silicon, carbon substitutional neighboring a carbon interstitial defect, charge 0, D2d symmetry, local vibrational mode: the highest of 3, mainly a stretch of C-C
functional: HSE06 at r2SCAN's lattice
remark: the ground state's spin is unsure
vibrational wavenumber in the harmonic approximation using a cell with 64 sites and a single k point: 1182 cm^-1

α-cristobalite SiO2(101) with 4.9 single silanols per nm², band of the symmetric Ga-C stretch of CH3 bonded to Ga (mixed with the motion of the slab's own bonds; 2 modes per cell) at the reacting site after the step O-H* + GaMe3 → O-GaMe2* + CH4, 1.6 nm² cell
functional: r2SCAN+rVV10
remark: such values missed their lab check in r2SCAN+rVV10; the product may have lower forms; less sure, as it couples to atoms that were held
intensity-weighted average harmonic wavenumber: 552 cm^-1
harmonic band position after H → D exchange: 514 cm^-1